Calculated properties

cubic MgAl$_2$O$_4$(111) with a hcp Os(10-11) overlayer by r²SCAN+rVV10 with HSE06 band edges (remark: this method failed a lab check: a barrier's change between two metals on one substrate) → E$_c$ − E$_F$ at the interface 3.34 eV, E$_F$ − E$_v$ at the interface 3.93 eV
Ho/GaAs(001) by r²SCAN with HSE06 band edges (remark: this method failed a lab check: a barrier's change between two contacts on one III–V crystal; this method failed a lab check: a barrier's change between two nitrides or other such compounds on Si or Ge; 4f levels left out) → E$_c$ − E$_F$ at the interface 0.0883 eV, E$_F$ − E$_v$ at the interface 1.14 eV; vs experiment: Ho on GaAs: Schottky barrier for electrons = 0.74 eV (film, 1e+16 carriers per cm³, MOCVD-grown GaAs, metal deposited in UHV, I-V)
Fd-3m ZrW2(110) on P31c Si3N4(10-10) by r²SCAN+rVV10 with HSE06 band edges (remark: this method failed a lab check: a barrier's change between two metals on one substrate) → E$_c$ − E$_F$ at the interface 3.99 eV, E$_F$ − E$_v$ at the interface 2.15 eV
triclinic Bi$_4$O$_7$(100) with a fcc Al(100) overlayer by r²SCAN+rVV10 with HSE06 band edges (remark: this method failed a lab check: a barrier's change between two metals on one substrate) → E$_c$ − E$_F$ at the interface -0.0878 eV, E$_F$ − E$_v$ at the interface 2.18 eV
tetragonal CuAlS$_2$(101) with a cubic SrTl(110) overlayer by r²SCAN+rVV10 with HSE06 band edges (remark: this method failed a lab check: a barrier's change between two metals on one substrate) → E$_c$ − E$_F$ at the interface 1.60 eV, E$_F$ − E$_v$ at the interface 1.53 eV
HfGe$_2$/CdSe(000-1) by r²SCAN with HSE06 band edges (remark: this method failed a lab check: a barrier's change between two contacts on one III–V crystal; this method failed a lab check: a barrier's change between two nitrides or other such compounds on Si or Ge) → E$_c$ − E$_F$ at the interface -0.140 eV, E$_F$ − E$_v$ at the interface 1.56 eV
Cmcm Hf3AlN(001) on Fm-3m ThO2(111) by r²SCAN+rVV10 with HSE06 band edges (remark: this method failed a lab check: a barrier's change between two metals on one substrate) → E$_c$ − E$_F$ at the interface 1.46 eV, E$_F$ − E$_v$ at the interface 4.57 eV
grossite CaAl$_4$O$_7$(110) with an orthorhombic ZrSi(111) overlayer by r²SCAN+rVV10 with HSE06 band edges (remark: this method failed a lab check: a barrier's change between two metals on one substrate) → E$_c$ − E$_F$ at the interface 1.77 eV, E$_F$ − E$_v$ at the interface 4.11 eV
hexagonal AlN(11-20) with a tetragonal TaO$_2$(110) overlayer by r²SCAN+rVV10 with HSE06 band edges (remark: this method failed a lab check: a barrier's change between two metals on one substrate) → E$_c$ − E$_F$ at the interface 2.25 eV, E$_F$ − E$_v$ at the interface 3.40 eV
hexagonal BeO(10-10) with a TiSi$_2$(001) (Cmcm) overlayer by r²SCAN+rVV10 with HSE06 band edges (remark: this method failed a lab check: a barrier's change between two metals on one substrate) → E$_c$ − E$_F$ at the interface 5.05 eV, E$_F$ − E$_v$ at the interface 4.54 eV
trigonal La$_2$O$_3$(0001) with a tetragonal FeNi(100) overlayer by r²SCAN+rVV10 with HSE06 band edges (remark: this method failed a lab check: a barrier's change between two metals on one substrate) → E$_c$ − E$_F$ at the interface 1.82 eV, E$_F$ − E$_v$ at the interface 3.45 eV
Ga/CdS(10-10) by r²SCAN with HSE06 band edges (remark: this method failed a lab check: a barrier's change between two contacts on one III–V crystal; this method failed a lab check: a barrier's change between two nitrides or other such compounds on Si or Ge) → E$_c$ − E$_F$ at the interface -0.0325 eV, E$_F$ − E$_v$ at the interface 2.20 eV
monolayer MoTe2 on Ta(111) by r²SCAN+rVV10 with HSE06 band edges (remark: this method failed a lab check: a barrier's change between two contacts, against spectra) → E$_c$ − E$_F$ at the interface 0.652 eV, E$_F$ − E$_v$ at the interface 0.724 eV
K(110) on LaScO3(100) (orthorhombic perovskite structure) by r²SCAN+rVV10 with HSE06 band edges → E$_c$ − E$_F$ at the interface 1.42 eV
trigonal AlPO$_4$(0001) with a fcc Ag(111) overlayer by r²SCAN+rVV10 with HSE06 band edges (remark: this method failed a lab check: a barrier's change between two metals on one substrate) → E$_c$ − E$_F$ at the interface 3.53 eV, E$_F$ − E$_v$ at the interface 4.31 eV
Cu(111) on LaGaO3(010) (orthorhombic perovskite structure) by r²SCAN+rVV10 with HSE06 band edges → E$_c$ − E$_F$ at the interface 2.76 eV
Pnma Ru2Si(010) on P42/nmc HfO2(100) by r²SCAN+rVV10 with HSE06 band edges (remark: this method failed a lab check: a barrier's change between two metals on one substrate) → E$_c$ − E$_F$ at the interface 2.54 eV, E$_F$ − E$_v$ at the interface 3.76 eV
Nb(110) bonded to MgF$_2$(100) (rutile type) by r²SCAN+rVV10 with HSE06 band edges → E$_c$ − E$_F$ at the interface 2.34 eV
orthorhombic SrZnO$_2$(100) with an orthorhombic TiSi(001) overlayer by r²SCAN+rVV10 with HSE06 band edges (remark: this method failed a lab check: a barrier's change between two metals on one substrate) → E$_c$ − E$_F$ at the interface 0.929 eV, E$_F$ − E$_v$ at the interface 2.93 eV
cubic CaSe(100) with a tetragonal W$_5$Si$_3$(100) overlayer by r²SCAN+rVV10 with HSE06 band edges (remark: this method failed a lab check: a barrier's change between two metals on one substrate) → E$_c$ − E$_F$ at the interface 1.15 eV, E$_F$ − E$_v$ at the interface 1.70 eV
Ruddlesden-Popper Ca$_3$Ti$_2$O$_7$(110) with an AlB2-type YSi$_2$(10-11) overlayer by r²SCAN+rVV10 with HSE06 band edges (remark: this method failed a lab check: a barrier's change between two metals on one substrate) → E$_c$ − E$_F$ at the interface 0.256 eV, E$_F$ − E$_v$ at the interface 3.78 eV
tetragonal PbTiO$_3$(100) with an orthorhombic HfSi(001) overlayer by r²SCAN+rVV10 with HSE06 band edges (remark: this method failed a lab check: a barrier's change between two metals on one substrate) → E$_c$ − E$_F$ at the interface 0.224 eV, E$_F$ − E$_v$ at the interface 2.63 eV
Ir$_2$Si/Ge(111) by r²SCAN with HSE06 band edges → E$_c$ − E$_F$ at the interface 0.625 eV, E$_F$ − E$_v$ at the interface 0.0277 eV
tetragonal Sr$_4$As$_2$O(101) with a hexagonal La(0001) overlayer by r²SCAN+rVV10 with HSE06 band edges (remark: this method failed a lab check: a barrier's change between two metals on one substrate) → E$_c$ − E$_F$ at the interface 0.0164 eV, E$_F$ − E$_v$ at the interface 1.73 eV